First-principles data

Fe4Sr4O11 [P4/mmm, tetragonal], double counting: following, kelvin: 600 / PBEsol+DMFT at 600 K with no U on the anions, paramagnetic / largest long-time local moment (z component, paramagnetic DMFT) 4.3 μ_B / maximum instantaneous local moment along a single axis (DMFT) 4.39 μ_B
CuCa2O3 [Immm, orthorhombic], double counting: following, kelvin: 600 / PBEsol+DMFT at 600 K, paramagnetic / largest long-time local moment (z component, paramagnetic DMFT) 0.8 μ_B / maximum instantaneous local moment along a single axis (DMFT) 0.92 μ_B
CrMnCs2Cl6 [I4/mmm, tetragonal], double counting: following, kelvin: 600 / PBEsol+DMFT at 600 K, paramagnetic / largest long-time local moment (z component, paramagnetic DMFT) 4.8 μ_B
TiYS3 [Cmcm, orthorhombic], double counting: fixed, kelvin: 600 / PBEsol+DMFT at 600 K with a fixed double counting, paramagnetic / largest long-time local moment (z component, paramagnetic DMFT) 0.6 μ_B / maximum instantaneous local moment along a single axis (DMFT) 1.54 μ_B
T-CuLa2O4 [I4/mmm, tetragonal], double counting: following, kelvin: 600 / PBEsol+DMFT at 600 K, paramagnetic / largest long-time local moment (z component, paramagnetic DMFT) 0.8 μ_B / maximum instantaneous local moment along a single axis (DMFT) 0.92 μ_B
Ni7O8 [Fm-3m], double counting: fixed, kelvin: 1200 / PBEsol+DMFT at 1200 K with a fixed double counting, paramagnetic / largest long-time local moment (z component, paramagnetic DMFT) 1.8 μ_B
Cu2Li2TeO6 [C2/m, monoclinic], double counting: following, kelvin: 600 / PBEsol+DMFT at 600 K, paramagnetic / largest long-time local moment (z component, paramagnetic DMFT) 0.9 μ_B / maximum instantaneous local moment along a single axis (DMFT) 0.95 μ_B
Ni3Li2O6 [C2/m, monoclinic], double counting: fixed, kelvin: 600 / PBEsol+DMFT at 600 K with a fixed double counting, paramagnetic / largest long-time local moment (z component, paramagnetic DMFT) 1.1 μ_B / maximum instantaneous local moment along a single axis (DMFT) 1.48 μ_B
CuCaO2 [P4/mmm, tetragonal], u: 12.0, double counting: following, kelvin: 600 / PBEsol+DMFT at 600 K with U = 12 eV, paramagnetic / largest long-time local moment (z component, paramagnetic DMFT) 0.8 μ_B / maximum instantaneous local moment along a single axis (DMFT) 0.94 μ_B
Mn5O8 [R-3m, rhombohedral], double counting: following, kelvin: 600 / PBEsol+DMFT at 600 K, paramagnetic / largest long-time local moment (z component, paramagnetic DMFT) 4.8 μ_B / maximum instantaneous local moment along a single axis (DMFT) 4.81 μ_B
CdCl2-type NiI2 [R-3m, rhombohedral], double counting: fixed, kelvin: 600 / PBEsol+DMFT at 600 K with a fixed double counting, paramagnetic / largest long-time local moment (z component, paramagnetic DMFT) 1.1 μ_B / maximum instantaneous local moment along a single axis (DMFT) 1.32 μ_B
Fe3O4 [Imma, orthorhombic], double counting: following, kelvin: 600 / PBEsol+DMFT at 600 K, paramagnetic / largest long-time local moment (z component, paramagnetic DMFT) 4.7 μ_B / maximum instantaneous local moment along a single axis (DMFT) 4.77 μ_B
Cu2NiSn3S8 [R-3m], double counting: fixed, kelvin: 600 / PBEsol+DMFT at 600 K with a fixed double counting, paramagnetic / largest long-time local moment (z component, paramagnetic DMFT) 1.2 μ_B / maximum instantaneous local moment along a single axis (DMFT) 1.39 μ_B
K5Ag3F12 [R-3], double counting: following, kelvin: 600 / PBEsol+DMFT at 600 K, paramagnetic / largest long-time local moment (z component, paramagnetic DMFT) 1.8 μ_B / maximum instantaneous local moment along a single axis (DMFT) 1.88 μ_B
RuCoLa2O6 [P2_1/c, monoclinic], double counting: fixed, kelvin: 600 / PBEsol+DMFT at 600 K with a fixed double counting, paramagnetic / largest long-time local moment (z component, paramagnetic DMFT) 2.7 μ_B / maximum instantaneous local moment along a single axis (DMFT) 2.79 μ_B
CoLaSrO4 [C2/m, monoclinic], double counting: following, kelvin: 600 / PBEsol+DMFT at 600 K, paramagnetic / largest long-time local moment (z component, paramagnetic DMFT) 3.6 μ_B / maximum instantaneous local moment along a single axis (DMFT) 3.66 μ_B